Formula & Case & Functional & Remark & Scatter (1σ) of the core-level O 1s binding-energy shift (over 32 sites) [eV] \\
\hline
non-crystalline In–Ga–Zn oxide with [In]:[Ga]:[Zn] = 2:3:1 & O atom (of those within 4 Å) whose 1s level changes most at interstitial H (charge -1) & HSE06 ΔSCF on r²SCAN geometries & not checked against measurements; a learned potential made the glass; some sites aren't minima in HSE06; some sites include a lasting rearrangement of the glass; most sites probably have a lower form & 0.42 \\